Simulation summary

We ran r²SCAN on r²SCAN+rVV10 geometries on an unsupported 6-cation-layer ZrO2 (001) slab cleaved from the monoclinic P21/c phase (2×1 cell, bare, doped with 1 Sn for Zr per 54 Å² cell, dopants in the middle layers) (remark: not checked against measurements) and found that its solution energy (taking up rutile SnO2 and giving off monoclinic ZrO2) is 0.362 eV per Sn and its magnitude of the change in the vacuum-level step ΔE_vac due to doping is 0.20 eV.